Formula; Symmetry; Case; Theory; Result
orthorhombic Li3ScAl2C3; Imm2; -; r2SCAN; bulk modulus 123 GPa
Heusler Co2VSi; -; -; r2SCAN; "density 7.34 g/cm³; decomposition energy (negative if stable) -54 meV per atom; cohesive energy 5.15 eV atom⁻¹; density of states at the Fermi level 0.66 per eV per atom"
Ba2Ac5As3S4; I4/mmm; (001) surface; r2SCAN; γ_surf 0.37 J m-2
trigonal LuZn3As3; P-3m1; -; r2SCAN; "density 6.76 g/cm³; decomposition energy (negative if stable) 55 meV per atom; cohesive energy 3.07 eV atom⁻¹; density of states at the Fermi level 0.12 per eV per atom"
tetragonal Hf6Ge7Se7; P4/nmm; -; r2SCAN+rVV10; bulk modulus 102 GPa
orthorhombic CuTa2Se4; Pmn21; -; r2SCAN; net magnetization 0.00 μB per atom
Bi3Mn2SbSeS7; Cm; (001) surface; r2SCAN+rVV10; γ_surf 0.28 J m-2
Ca2NbO4; Pbca; -; r2SCAN; "G 52 GPa; Young's modulus E 138 GPa"
HgZn8(OH)Se8Cl; P21/m; -; HSE06+D3; calculated band gap 2.00 eV
cubic IrPd12Cu7Au12; Pm-3m; -; r2SCAN; "density 14.62 g/cm³; cohesive energy 3.96 eV atom⁻¹; density of states at the Fermi level 0.472 per eV per atom"
monoclinic ordered Hg0.5Cd0.5P2; P21/c; start: r²SCAN; G₀W₀@r2SCAN; "smallest direct quasiparticle gap from G0W0 on top of r2SCAN 1.08 eV; smallest vertical gap minus band gap by single-shot GW on r2SCAN orbitals 0.00 eV"
orthorhombic HfTa3Si2(111); Cmmm; -; r2SCAN; work function 3.71 eV
cubic Li2RhSb(111); F-43m; -; RPBE; adsorption energy of atomic hydrogen at the GGA-RPBE level -0.44 eV
CuNbO3; C2/m; N on O's site; derived from HSE06, and from the study of a defect (r2SCAN, against HSE06's band edges, with one trapped carrier's self-interaction removed); distance from the dopant's acceptor transition level to the nearer of the VBM and CBM 0.42 eV
triclinic Ba24HgZr5O36; P-1; -; r2SCAN0; decomposition energy (negative if stable) 76 meV per atom
Ba2TaSbO6; R3; -; HSE06; calculated band gap 3.45 eV
tetragonal AgCu2TaS4; P-42m; -; HSE06; calculated band gap 2.79 eV
hexagonal NaTaSe2; P63/mmc; -; QSGW with the vertex; "vertex-corrected QSGW band gap 1.11 eV; minimum vertical gap E_g,dir at the vertex-corrected QSGW level 1.81 eV"
monoclinic ZnIn2(P2S6)2; P2/c; -; r2SCAN+rVV10; net magnetization 0.00 μB per atom
Pd2GeSi; Pmc21; (110) surface, slab: large; RPBE; "adsorption energy of atomic hydrogen at the GGA-RPBE level -0.42 eV; energy of adsorption of CO (GGA-RPBE) -0.41 eV; H adsorption energy minus CO adsorption energy (RPBE) -0.02 eV"
monoclinic Hf4Zr2N5; C2/m; -; PBEsol; ΔH_f -1.76 eV atom⁻¹
tetragonal Li2Al2GeTe6; I-42d; -; r2SCAN; electronic part of the relative permittivity at the r²SCAN level 7.24
orthorhombic Al3AsP2; Imm2; -; r2SCAN+rVV10; net magnetization 0.00 μB per atom
orthorhombic perovskite CaTiO3; -; Vac_O^0; r2SCAN; total magnetic moment change ΔM upon vacancy formation 0.00 Bohr magnetons